Q: What does rMS-RPBEl give for PdHgRh2O6 [Cmmm]?
A: The density of states within about 0.4 eV of the Fermi level is 0.623 states/eV per atom.

Task: estimate the DFT (PBEsol) result for a neutral Ru antisite on the La site (RuLa) in cubic La₂RuPd [Fm3̄m] (32-atom cell).
Answer: density of states within about 0.4 eV of the Fermi level 0.701 states/eV per atom

Task: estimate the r2SCAN meta-GGA result for orthorhombic Mg₇AlPt₄ [Imma] (far pair).
Answer: density of states within about 0.4 eV of the Fermi level 0.311 states/eV per atom

Q: What does HISS give for a neutral Ge interstitial (Geᵢ) in hexagonal BaAuGe [P6₃/mmc] (24-atom cell)?
A: The density of states within about 0.4 eV of the Fermi level is 0.341 states/eV per atom.